Simulation summary

When rhombohedral In2Ga5P6Sb (space group R3m, no. 160) is calculated with DFT-HSE06, the heat of formation is -0.37 eV/atom.

When cubic AlSn2TaO6 (space group Fm-3m, no. 225) is calculated with SevenNet-0 (machine-learned potential), the heat of formation is -2.14 eV/atom.

When hexagonal LaNiSn (space group P63/mmc, no. 194) is calculated with PET-OMat-S (machine-learned potential), the heat of formation is -0.59 eV/atom.

When monoclinic InAl2BP4 (space group Cm, no. 8) is calculated with MACE-MPA-0 (machine-learned potential), the heat of formation is -0.22 eV/atom.

We ran MACE-MPA-0 (machine-learned potential) on orthorhombic InAl3NAs3 (space group Pmm2, no. 25) and found that its heat of formation is -0.40 eV/atom.

When orthorhombic Hg2Sn2STe3 (space group Pmmm, no. 47) is calculated with DFT-HSE06 (remark: doubtful: it includes the strain energy of another functional's geometry), the heat of formation is -0.17 eV/atom.

When CoNi (space group Pnma) is calculated with DFT-PBEsol, the heat of formation is -0.01 eV/atom.

When monoclinic NiCo2CuSn4 (space group C2/m, no. 12) is calculated with AM05 (remark: doubtful: it includes the strain energy of another functional's geometry), the heat of formation is 0.00 eV/atom.

When hexagonal ScTiZr6 (space group P-6m2, no. 187) is calculated with MACE-MPA-0 (machine-learned potential), the heat of formation is 0.01 eV/atom.

We ran PET-MAD-S 1.6 (machine-learned potential) on triclinic BeCu2SiTeSe3 (space group P1, no. 1) and found that its heat of formation is -0.43 eV/atom.

We ran DFT-r2SCAN on rhombohedral GaAl4P4As (space group R3m, no. 160) and found that its heat of formation is -0.67 eV/atom.

We ran DFT-PBEsol on orthorhombic Ba3PSb (space group Pmmn, no. 59) and found that its heat of formation is -1.05 eV/atom.